{"compound": "a shorted capacitor of polar (Pca21) Hf0.5Zr0.5O2 (111) between Ru(0001) electrodes", "system": "6 cation planes thick, ordered alloy, hcp Ru strained to fit the film, abrupt single-domain model, polarization counted from cubic fluorite, with Mg in place of all the outermost cations and 1 O removed for each outermost cation at its top interface", "method": "RPBE on r2SCAN+rVV10 geometries", "remark": "not checked against measurements", "polarisation-induced change in mean electron barrier Δφn (both interfaces, up state minus down state) [eV]": -0.39, "Eup − E_down per unit area [J/m²]": 0.02}